DFT results

crystal & space group & functional & formation energy [eV per atom] \\
\hline
ordered Hf₀.₂₅Zr₀.₇₅ & P6₃/mmc & r²SCAN & 0.01 \\
cubic antiperovskite Ca₃SbN & - & r²SCANh & -1.31 \\
murdochite-type Ni₆MnO₈ & - & GGA-PBEsol & -0.88 \\
chalcopyrite Ga₀.₅Al₀.₅As & I-42d & r²SCAN & -0.54 \\
CaLu₂O₄ & Cmcm & r²SCAN & -3.63 \\
La₇Ag₈ScO₁₆ & P-1 & r²SCANh & -2.38 \\
SnSi3 & P-4m2 & r²SCAN+rVV10 & 0.12 \\
Cd₇ZnIn₁₆Br₃₂ & C2/m & HSEsol & -0.81 \\
Rb₂₄La₇WSb₁₆O₄₈ & Cm & r²SCAN & -2.07 \\
B2 LiPd & - & r²SCAN & -0.39 \\
Mg₂ZrIn₃ & Cmmm & r²SCAN & -0.29 \\
Ti₄CN₃ & Pm-3m & DFT-LDA & -1.87 \\
Dy₂Co₂I & P6₃/mmc & r²SCAN & -0.62 \\
Pd6S & P-31c & r²SCAN & -0.15 \\
ScZrSn & P6₃/mmc & r²SCAN & -0.58 \\
Pd₆Ag₃Ge & C2/m & r²SCAN & -0.19 \\